DFT results

At the rev-vdW-DF2 level, CH3NCH* → CH2NCH* + H* on the Si-terminated NiSi2(111) surface (remark: not checked against measurements; the surface itself rearranges) shows a surface reaction energy ΔE, each adsorbate in its own cell of 0.31 eV. According to r2SCAN+rVV10, the reaction [CH3S]* + HfCp(NMe2)3 → NMe2* + [CH3S]Hf(C5H5)(NMe2)2 (HfCp(NMe2)3 = (cyclopentadienyl)tris(dimethylamido)hafnium) at a full inhibitor layer of methanethiol (bound by MeSH → CH3S* + ½ H2; 6.3 per nm²), less one molecule per cell, on clean ruthenium (0001) surface (1.57 nm² supercell) (remark: not checked against measurements) has a ΔE_rxn (separated reactants → adsorbed products) of 1.38 eV. At the optB88-vdW//rev-vdW-DF2 level, cyclo[CCHCHCHCHCH]* → cyclo[CCHCHCCHCH]* + H* on W(110) (remark: not checked against measurements) shows a surface reaction energy ΔE, each adsorbate in its own cell of 0.03 eV. At the RPBE//rev-vdW-DF2 level, the PO_ads → O_ads + P_ads step on Si-terminated TiSi2(111) with the C54 structure (remark: not checked against measurements) shows a surface reaction energy ΔE, each adsorbate in its own cell of -0.93 eV. According to rev-vdW-DF2, the dissociation step *Mo(PF3)2 → *Mo(PF3) + *PF3 on the (110) facet of Mo (remark: this method puts whole depositions too far uphill) has a surface reaction energy ΔE, each adsorbate in its own cell of 0.39 eV. At the rev-vdW-DF2//r2SCAN+rVV10 level, the reaction O-H* + Ru(cymene)(chd) → O-Ru(cymene)(chd·H)* (Ru(cymene)(chd) = (1,3-cyclohexadiene)(p-cymene)ruthenium) at a full inhibitor layer of (dimethylamino)trimethylsilane (bound by SiMe3(NMe2) + H* → SiC3H9* + C2H7N; 2.8 per nm²), less one molecule per cell, on a-SiO2 with a surface OH coverage of 4.1 per nm² (1.45 nm² supercell) (remark: not checked against measurements; one patch of a glass that a learned potential made; the slab has a lower form) shows a ΔE_rxn (separated reactants → adsorbed products) of 0.17 eV. According to optB88-vdW//rev-vdW-DF2, cyclo[C(CCHO)CCHCHCH]* → cyclo[C(CCO)CCHCHCH]* + H* on Rh(211) (remark: not checked against measurements) has a surface reaction energy ΔE, each adsorbate in its own cell of -0.02 eV. At the rev-vdW-DF2 level, the reaction Si2* → 2 Si* on Ni/Si-terminated NiSi(111) (remark: not checked against measurements; an adsorbate's atoms are at most weakly bonded to each other) shows a surface reaction energy ΔE, each adsorbate in its own cell of -0.51 eV. According to r2SCAN+rVV10//rev-vdW-DF2, the reaction SiHBr2* → SiBr2* + H* on Si-terminated Mo3Si(110) (remark: not checked against measurements) has a surface reaction energy ΔE, each adsorbate in its own cell of 0.12 eV. At the HSE06-D3(BJ)//r2SCAN+rVV10 with a ωB97M-V cluster correction level, the reaction CH3* + H* → CH4(g) (recombinative desorption) at two neighbouring rebonded atoms at a step's foot (Si-CH3 and Ge-H) on Si(001)-(2×1):Cl surface with SB steps of the rebonded type, bare only at the reaction site (4.73 nm² surface cell) (remark: not checked against measurements) shows a ΔE_r to the adsorbed product state, prior to desorption of 1.82 eV. According to r2SCAN+rVV10, the reaction C3H9OSi* + H* → C3H10OSi at a full inhibitor layer of (dimethylamino)trimethylsilane (bound by SiMe3(NMe2) + H* → SiC3H9* + C2H7N; 2.5 per nm²) on a-Si2N2O with mixed termination (1.7 NH2 + 3.4 OH + 3.4 NH per nm²) (1.18 nm² supercell) (remark: this method missed its lab check on layers' densities and losses; its edge-sharing tetrahedra may be unusually reactive; one patch of a glass that a learned potential made; the slab has a lower form) has an E_rxn, separated final state of 3.98 eV. According to r2SCAN+rVV10//rev-vdW-DF2, the reaction IrO(cod)* → Ir(cod)* + O* on Ir(211) (cod: 1,5-cyclooctadiene) (remark: this method puts whole depositions too far uphill) has a surface reaction energy ΔE, each adsorbate in its own cell of -0.64 eV. According to r2SCAN+rVV10//rev-vdW-DF2, the fragmentation of surface-bound CHCHCCH into surface-bound CHCCH and CH on the silicon-terminated (10-11) face of MoSi2 in its hexagonal form (remark: not checked against measurements) has a surface reaction energy ΔE, each adsorbate in its own cell of 0.04 eV. At the rev-vdW-DF2//r2SCAN+rVV10 level, the reaction [C5H7O2]* + Ru(tmm)(CO)3 → [C5H7O2]Ru(tmm)(CO)2* + CO (Ru(tmm)(CO)3 = tricarbonyl(trimethylenemethane)ruthenium) at a full inhibitor layer of acetylacetone (enol) (bound by Hacac + OH* → C5H7O2* + H2O; 3.3 per nm²), less one molecule per cell, on amorphous HfO2 with 6.7 OH per nm² (1.19 nm² cell) (remark: not checked against measurements; one patch of a glass that a learned potential made) shows a ΔE_rxn (separated reactants → adsorbed products) of 1.08 eV and a ΔE_rxn (separated reactants → separated products) of 1.22 eV. According to RPBE//rev-vdW-DF2, the reaction AlI* → Al* + I* on Al-terminated γ-TiAl(110) (remark: this method puts whole depositions too far uphill) has a surface reaction energy ΔE, each adsorbate in its own cell of 0.85 eV. At the HSE06-D3(BJ)//r2SCAN+rVV10 level, the reaction Mo(CO)6 → MoC6O6(NH2)* (in which the surface's Si-N bond parts, with what it took from the surface in brackets) at a full inhibitor layer of HCOOH (bound by HCOOH + NH2* → CHO2* + NH3; 4.3 per nm²), less one molecule per cell, on amorphous Si3N4 with 4.3 NH2 and 4.3 NH per nm² (1.16 nm² cell) (remark: not checked against measurements; its edge-sharing tetrahedra may be unusually reactive; one patch of a glass that a learned potential made; the slab has a lower form) shows a ΔE_rxn (separated reactants → adsorbed products) of -0.88 eV. According to rev-vdW-DF2, Ti(NH3)Cl3(ads) → Ti(NH3)Cl2(ads) + Cl(ads) on TiN(100) with mixed N/Ti termination (remark: this method puts whole depositions too far uphill) has a surface reaction energy ΔE, each adsorbate in its own cell of 0.80 eV. According to rev-vdW-DF2, the reaction Al(EtCp)Cl2* → AlCl2* + (EtCp)* on Al/Co-terminated CoAl(110) (remark: this method puts whole depositions too far uphill) has a surface reaction energy ΔE, each adsorbate in its own cell of 0.31 eV. According to rev-vdW-DF2 on r2SCAN+rVV10 geometries, the reaction Si-C + HBr → Si-Br + H-C of one molecule with one Si-C bond in amorphous SiBCN with 8% H (modelled as Si28B24N54C8H10) (at one 1.93 Å bond picked for a low transition state, with the attacked Si bonded to 3 N and 1 C, and the leaving C to 2 B and 2 Si at angles of 95°, 112° and 129° to the bond) (remark: the same calculation in r2SCAN+rVV10 missed its lab check on reaction energies; the glass is a bond-switching model; this glass's gap and easiest reactions may be those of defects) has a reaction energy relative to the gas-phase molecule and the pristine glass (negative = exothermic) of -0.03 eV. According to rev-vdW-DF2, CH3CCHC* → CH2CCHC* + H* on Co(0001) (remark: not checked against measurements) has a surface reaction energy ΔE, each adsorbate in its own cell of -0.03 eV. According to r2SCAN+rVV10//rev-vdW-DF2, the surface reaction CH3C(CH2)NH2(ads) → CH2C(CH2)NH2(ads) + H(ads) on the Mo/N-terminated (001) plane of β-Mo2N (remark: not checked against measurements; the program warned about an electronic state) has a surface reaction energy ΔE, each adsorbate in its own cell of -0.39 eV.